We ran HSE06 hybrid DFT on regular Al–O bond near the interface between amorphous In3GaZn2O8 and amorphous Al2O3 on top of it (2.8 Å into the amorphous Al2O3 from interface 2, total charge 0, reaction: among the atoms of Al-O + HF, a step that breaks O-Al, Al-O, Al-O and O-H and forms Al-O, Al-O and O-H) (remark: one path at one site in one model; a more direct path may be much lower; more than one step, with one saddle converged; not checked against measurements) and found that its forward barrier is 0.53 eV and its reverse barrier is 1.00 eV. We ran r2SCAN meta-GGA on wurtzite GaN doped with 8.33% Lu on the cation sites (Ga44Lu4N48 SQS (one configuration), (0001) film strained biaxially by +3%, homogeneous +P to -P or reverse switching through the layered hexagonal structure) (remark: not checked against measurements) and found that its switching barrier is 378.1 meV per formula unit, its energy of the reversed state relative to the start, with the dopants left in place is 0.1 meV per formula unit and its spontaneous polarization (half the charge switched along c) is 116.7 μC/cm². We ran BEEF-vdW on rescaled rev-vdW-DF2 geometries on Al/Co-terminated CoAl(110) with one Co atom 0.2 Å below the surface replaced by Zn (remark: the same calculation in rev-vdW-DF2 missed its lab check on pure metals) and found that its substitution energy (Zn taken from solid Zn, Co returned to ferromagnetic solid Co) is -0.07 eV and its segregation energy (from the like site 4.1 Å deep, negative if this site is favored) is -1.81 eV. We ran a mean-field microkinetic model on optB88-vdW//rev-vdW-DF2 (worse than guessing on published processes) on thermal ALD of IrSi on Si-terminated IrSi(011) (axes b < a < c) from Ir(Me-amd)(CO)2, then Si2Cl6, then H2 (doses: 10 Pa for 2 s then 100 Pa for 10 s then 100 Pa for 10 s, with 5 s purges, Me-amd: N,N'-dimethylacetamidinate) (remark: this model missed its lab check; growth from the precursor alone may be false; the precursor already loosens a ligand as it lands; the model has no sink for the precursor's carbon, so any that stays limits growth; unlimited, CVD-like growth from an endless supply of gas, off the film's composition, with solid C favoured; may be a numerical spike) and found that its net Ir growth per cycle (200 °C) is 3.7 atoms/nm² and its net Si growth per cycle (200 °C) is 0.012 atoms/nm².